DFT results

Formula & Space group & Case & Functional & Result \\
\hline
ordered Cd0.6Hg0.4Te & R3m & 0.5 GPa & DFT-PBE & lattice parameter a 4.674 Å; unit-cell edge length c 57.09 Å; crystal density 6.347 g/cm³; average distance from each atom to its closest neighbor 2.857 Å; d_min(Cd–first shell) 2.854 Å; longest Cd bond length in the first coordination shell 2.859 Å \\
Ag2CoVF7 & Imma & - & PBE+U & maximum local spin moment 2.790 μ_B \\